Computed values

| formula | case | functional | remark | result |
|---|---|---|---|---|
| thermal ALD of Ru on Ru(0001) from Ru(chd)(CO)3, then O2, then CH3OH | doses: 10 Pa for 2 s then 100 Pa for 10 s then 100 Pa for 10 s, with 5 s purges, chd: 1,3-cyclohexadiene | a mean-field microkinetic model on rev-vdW-DF2 (worse than guessing on published processes) | this model missed its lab check; the model has no sink for the precursor's carbon, so any that stays limits growth; by-products leave only because the model's crowding weakens their binding; unlimited, CVD-like growth from an endless supply of gas, with solid C favoured | net Ru gain per ALD cycle at a substrate temperature of 100 °C 1.9 atoms/nm²; net Ru gain per ALD cycle at a substrate temperature of 200 °C 960 atoms/nm²; net Ru gain per ALD cycle at a substrate temperature of 300 °C 66000 atoms/nm²; net Ru gain per ALD cycle at a substrate temperature of 400 °C 120000 atoms/nm² |
| thermal ALD of RuSi on Ru/Si-terminated CsCl-type RuSi(110) from Ru(C6H6)(chd), then Si2H6 | doses: 10 Pa for 2 s then 100 Pa for 10 s, with 5 s purges, chd: 1,3-cyclohexadiene | a mean-field microkinetic model on RPBE//rev-vdW-DF2 (worse than guessing on published processes) | this model missed its lab check; growth from the precursor alone may be false; the model has no sink for the precursor's carbon, so any that stays limits growth; no growth of RuSi; that may be false, as this functional puts deposition too far uphill | net Ru gain per ALD cycle at a substrate temperature of 100 °C 0.00 atoms/nm²; net Si gain per ALD cycle at a substrate temperature of 100 °C 0.00 atoms/nm²; net Ru gain per ALD cycle at a substrate temperature of 200 °C 0.00 atoms/nm²; net Si gain per ALD cycle at a substrate temperature of 200 °C 0.00 atoms/nm²; net Ru gain per ALD cycle at a substrate temperature of 300 °C 0.00 atoms/nm²; net Si gain per ALD cycle at a substrate temperature of 300 °C 0.00 atoms/nm² |